DFT results

formula & space group & theory & result \\
\hline
C17H14FIO2S & P-1 & r²SCAN+rVV10 & mean Bader basin volume (C) 10.0 Å³; mean Bader basin volume (H) 6.6 Å³; mean Bader basin volume (O) 15.1 Å³; mean Bader basin volume (S) 15.3 Å³; mean Bader basin volume (I) 44.2 Å³; mean Bader basin volume (F) 16.1 Å³ \\
Au-In compound Au5In3 & Cmcm & r2SCAN meta-GGA & mean Bader basin volume (Au) 22.0 Å³; mean Bader basin volume (In) 17.7 Å³ \\
Ca-Ir-Zn-Al compound CaIrZnAl & Amm2 & r2SCAN meta-GGA & mean Bader basin volume (Ca) 14.3 Å³; mean Bader basin volume (Ir) 33.3 Å³; mean Bader basin volume (Zn) 18.8 Å³; mean Bader basin volume (Al) 12.0 Å³ \\
Ca2Co2Ge2N & C2/m & r2SCAN meta-GGA & mean Bader basin volume (Ca) 13.0 Å³; mean Bader basin volume (Co) 14.0 Å³; mean Bader basin volume (Ge) 23.2 Å³; mean Bader basin volume (N) 13.8 Å³ \\